Calculated properties

Task: estimate the PBEsol result for In2AlAs2N [Imm2].
Answer: softest optical mode frequency at q = 0 (negative if unstable) 42.46 1/cm

Q: What does PBEsol+D3(BJ) give for Ca2H2BrI [P4mm] (remark: doubtful: it relaxed to a cell whose proportions differ from the given one's by over 8%)?
A: The softest optical mode frequency at q = 0 (negative if unstable) is 90.84 1/cm.

Task: estimate the r2SCAN result for MnCu2Ga [Fm-3m].
Answer: softest optical mode frequency at q = 0 (negative if unstable) 146.1 1/cm

Task: estimate the LDA result for galena (lead sulfide) (+1% strain along the [110] axis, no transverse cell relaxation).
Answer: softest optical mode frequency at q = 0 (negative if unstable) 66.70 1/cm

Task: estimate the SevenNet-l3i5 (machine-learned potential) result for KBSiS4 [I-4].
Answer: softest optical mode frequency at q = 0 (negative if unstable) 62.77 1/cm

Q: What does r2SCAN give for SrNiSO6 [P312]?
A: The softest optical mode frequency at q = 0 (negative if unstable) is 130.7 1/cm, the ε∞ (isotropic average) is 5.367 and the direction-averaged n(0) is 2.317.

Task: estimate the PBEsol result for In4GaP4As [Imm2].
Answer: softest optical mode frequency at q = 0 (negative if unstable) 45.85 1/cm

Task: estimate the rVV10 result for 3R-TaSe2 [R3m] (+1.5% shear strain between [1-100] and [11-20]).
Answer: softest optical mode frequency at q = 0 (negative if unstable) 128.6 1/cm

Task: estimate the r2SCAN result for InNbO4 (indium niobate) [Pnc2] ((001)-plane biaxial strain: +2.4%).
Answer: softest optical mode frequency at q = 0 (negative if unstable) 123.0 1/cm, ε∞ (isotropic average) 4.921 and direction-averaged n(0) 2.218

Task: estimate the r2SCAN result for Nb4Rh4Ga2BiSb [I-4].
Answer: softest optical mode frequency at q = 0 (negative if unstable) 94.31 1/cm

Task: estimate the MACE-MPA-0 (machine-learned potential) result for MgInZr8Cu2 [I4/mmm].
Answer: softest optical mode frequency at q = 0 (negative if unstable) 56.95 1/cm

Q: What does PBEsol give for C2Si3Ge5 [R3m]?
A: The softest optical mode frequency at q = 0 (negative if unstable) is 58.93 1/cm.

Task: estimate the BEEF-vdW result for Ca4Zr3PbO12 [Im-3m].
Answer: softest optical mode frequency at q = 0 (negative if unstable) -224.5 1/cm

Task: estimate the MACE-MPA-0 (machine-learned potential) result for ordered In1.5Ga0.5Se3 [R3] (in the unit cell of In3GaS6).
Answer: softest optical mode frequency at q = 0 (negative if unstable) 33.73 1/cm

Task: estimate the r2SCAN result for MnAgZnIn [P4mm] (-2.25% uniaxial strain along [110]).
Answer: softest optical mode frequency at q = 0 (negative if unstable) 72.26 1/cm

Task: estimate the HISS result for AuRh [P-6m2].
Answer: softest optical mode frequency at q = 0 (negative if unstable) 75.27 1/cm